DFT results

| Crystal | Space group | System | Theory | Remark | Result |
|---|---|---|---|---|---|
| fluorinated wurtzite ZnO(0001), with 5.6 bridging F per nm² | - | etch step *ZnF2 + *O + HF(g) + H2O(g) → *ZnF2-F + *O-H + H2O(g), where F is shared with Zn and Zn (HF splitting its H-F bond over ZnF2 and O, with H2O as the proton's relay), lateral cell area of 1.08 nm² | r²SCAN+rVV10 | other bonds change too; the polar slab has an unscreened field; the product isn't quite the equation's | ΔZPE of reaction (separated reactants → separated products) 0.11 eV |
| O vacancy close to the o-Hf0.5Zr0.5O2(100)/a-SiO2 heterointerface | - | in o-Hf0.5Zr0.5O2, 5.9 Å away from interface 1 | DFT-r2SCAN | one site in one model; the same calculation in HSE06 missed its lab check | Et − EV (+2/+1, o-Hf0.5Zr0.5O2) 2.82 eV; Et − EV (+1/0, o-Hf0.5Zr0.5O2) 3.33 eV; Et − EV (0/-1, o-Hf0.5Zr0.5O2) 4.21 eV; Et − EV (-1/-2, o-Hf0.5Zr0.5O2) 4.33 eV |
| Si–Ge bond cleavage in Si(GeH3)(OH)2-GeH3 (a cluster model of SiGe) by OH⁻ in aqueous solution | - | associative pathway, 2 additional explicit waters, etchant concentration 1 mol/L | ωB97M-V/C-PCM//B3LYP-D4 | this method missed its lab check; in ωB97M-V/SMD it lies below a neighboring minimum, so is no barrier from that side | Gibbs free energy of TS2 (Si–Ge bond cleavage) relative to the separated reactants at 25 °C -28.3 kJ mol⁻¹ |
| Si–Si bond oxidation by H2O2 in water (Si(OH)3-Si(SiH3)2GeH3 cluster model of SiGe) | - | 3 more waters included explicitly, 1 mol dm⁻³ etchant, oxidation proceeds stepwise | r²SCAN-D4/SMD//B3LYP-D4 | this method missed its lab check | effective activation Gibbs energy at 25 °C (maximum rise above the lowest preceding minimum, reactants included) 55.6 kJ mol⁻¹; lg(k/s⁻¹) per bond from Eyring theory at 25 °C and c(etchant) = 1 mol/L 3.1 |
| InGaZnO4 in a low-density amorphous state at 5.24 g/cm³ | - | O atom (bonded to 3 In and 1 Zn; 3.14 Å from the defect) at an O vacancy holding one H (charge -1; as H on metal; the missing O was bonded to 2 In and 1 Zn; nearest metals In at 1.5 Å, In at 1.8 Å, Zn at 2.1 Å, Ga at 3.3 Å and Zn at 3.5 Å) | LAK on r²SCAN geometries | such values missed their lab check; a learned potential made the glass; it may ionize in a larger cell; metals trap two of the electrons, and in HSE06 such forms are almost never as stable as charge +1 | nuclear quadrupole coupling constant C_Q of ¹⁷O 2.21 MHz |
| H interstitial near SiO2/Si(001) with 1.5% biaxial tension | - | amorphous SiO2 layer, 1.2 Å away from interface 1, bonded to 1 silicon when the charge is +1 and to 1 hydrogen when it is -1 | DFT-HSE06 | one site in one model; its rebonding leaves an atom further out short of a bond; the defect moves or rebonds away from this site; its depth differs with its charge | net spin magnetic moment in charge state -1 0.00 μB; minimum bond length at the H atom (H–H bond), charge state -1 0.744 angstrom; atomic charge of H in the intrinsic atomic orbital basis, charge state -1 -0.01 e |
| reaction C2* → 2 C* on Mo/Si-terminated tetragonal MoSi2(110) | - | - | harmonic transition-state theory on RPBE//rev-vdW-DF2 | a much lower path may exist | log₁₀ of the forward rate constant kf (s⁻¹) at 200 °C -10.5; log₁₀ of the forward rate constant kf (s⁻¹) at 300 °C -6.3; log₁₀ of the forward rate constant kf (s⁻¹) at 400 °C -3.4; log10(k_rev/s⁻¹) at 300 °C, per site at unit coverages -8.0 |
| amorphous Ga-Zn-O with Ga:Zn = 1:2 | - | O atom (bonded to 1 Ga and 3 Zn; 3.12 Å from the defect) at an O vacancy (charge 0; the missing O was bonded to 4 Zn; nearest metals Zn at 1.4 Å, Zn at 1.4 Å, Zn at 1.7 Å, Zn at 3.1 Å and Zn at 3.4 Å) | HSE06 on r²SCAN geometries | such values missed their lab check; a learned potential made the glass | nuclear quadrupole coupling constant C_Q of ¹⁷O -2.26 MHz |
| amorphous In-Ga-O with In:Ga = 1:2 | - | Ga atom (bonded to 5 O at 1.84 to 2.18 Å), melt-quench model no. 4, without defects | HSE06 on r²SCAN geometries | such values missed their lab check; a learned potential made the glass | ⁷¹Ga QCC (C_Q) -18.9 MHz |
| bare Rh(111) slab | - | intact adsorbed MeSH, adsorption density 1.01 nm⁻² | r²SCAN on r²SCAN+rVV10 geometries | at best metastable, as a reacted form is lower | WF after adsorption 4.05 eV |
| Ni3Si | Pm-3m | dissolved Pd, rich limits set by the pure elements or spontaneous vacancies, ignoring other compounds | DFT-r2SCAN | this method missed its lab check; this route is in doubt | activation energy for Ni-vacancy-mediated diffusion at equilibrium under Ni-rich conditions, referenced to the most stable site 2.57 eV; Q (V_Ni mechanism, equilibrium, Si-rich, from the most stable site) 1.99 eV |
| cassiterite (tin dioxide) | - | vanadium replacing tin, charge 0, spin 1/2, about D2h symmetry, nucleus: O with 1 V at 1.97 Å and 2 Sn at 2.08 Å, 1.97 Å from the atom with the most spin, mean of 4 alike | DD-PBE0 on HSE06 geometries | - | ¹⁷O Fermi contact term 5.25 MHz; ¹⁷O anisotropic hfi parameter (A∥ − a)/2 -2.27 MHz; ¹⁷O CQ 4.84 MHz; local spin population from Voronoi analysis -0.001 electrons |
| Si_i near the SiO2/Si3N4 interface | - | 1.8 Å into the amorphous SiO2 from interface 1, bonded to 1 N + 2 O + 1 Si at charge +2, bonded to 2 O + 2 Si at charge 0 | DFT-HSE06 | one site in one model; this method missed its lab check | 29Si isotropic hyperfine interaction at the main spin-bearing atom, charge state +1 -620.8 MHz |
| HI adsorbed on Ru(0001) already carrying 2.0 CH2CHCHCH2 adsorbates per square nanometre | - | simulation cell of 1.02 nm² in the surface plane | rev-vdW-DF2 | - | q_Bader(ads) -0.01 e; work function change upon adsorption, ΔΦ -0.19 eV; maximum harmonic vibrational wavenumber of the adsorbate 1390 cm^-1 |
| ditantalum nitride (Ta2N) | P-31m | V_Ta–B complex, B coordination: 5 Ta + 2 N, vacancy E_f included, reference states: α-B (rhombohedral) and pure Ta | PBEsol on rescaled r²SCAN geometries | not checked against measurements; a site further from the vacancy may bind it more | energy of solution ΔE_sol (ZPE not included) 2.88 eV |
| equilibrium between [Ba(C2HO4)(H2O)7]⁺ + H2O and [Ba(C2O4)(H2O)8] + H⁺ in water | - | ligand, in any protonation state: oxalate | PBE0-D3(BJ)/SMD//B3LYP-D4 with no outer waters and a literature proton hydration energy | the same calculation in ωB97M-V/SMD missed its lab check; the method's mean absolute error on like measurements is 4.1 log units | acid ionization constant (pK_a) at 25 °C 9.2 |